Computed values

[DFT-r2SCAN] Mg4Pd2GaAl in P-6: E_form = -0.52 eV per atom
[DFT-PBEsol] TiNbSb in Pnma: calculated bandgap = 0.00 eV
[DFT-PBEsol] cubic PtTbAs in F4̄3m, cubic: mean density of states in a window of roughly ±0.2 eV centred on E_F = 2.568 states/eV per atom, ⟨v_F⟩ = 0.355 10⁵ m/s, spin polarisation in the vicinity of the Fermi level = -98.37 %, largest local magnetic moment (spin contribution) = 5.827 μ_B
[DFT-r2SCAN] monoclinic Ti₂WCr₃C₆ in C2/m, monoclinic, -1.5% strain applied along the [010] axis: unit cell dimension a = 5.286 Å, lattice constant b = 8.982 Å, lattice constant c = 5.127 Å, calculated density = 7.369 g/cm³, average nearest-neighbour interatomic distance = 2.103 Å, shortest Cr–neighbor distance in the first coordination shell = 2.089 Å